First-principles data

gaseous SnBr2I (name: dibromoiodotin) was studied in ωB97X-D3(BJ), where its q_Hirshfeld(Sn) equals 0.37 e, its Hirshfeld atomic charge of each Br equals -0.15 e, its q_Hirshfeld(I) equals -0.07 e, its Hirshfeld spin population ρ_spin(Sn) equals 0.51, its unpaired spin population on each bromine from Hirshfeld analysis equals 0.14 and its Hirshfeld spin population ρ_spin(I) equals 0.21. gaseous Sn(NEtMe)2⁻ (doublet, anion of: bis(ethylmethylamido)tin) was studied in ωB97X-D3(BJ), where its q_Hirshfeld(Sn) equals -0.13 e, its Hirshfeld charge on each ethylmethylamido ligand equals -0.43 e, its Hirshfeld spin population ρ_spin(Sn) equals 0.79 and its Hirshfeld spin population on each ethylmethylamido ligand equals 0.1.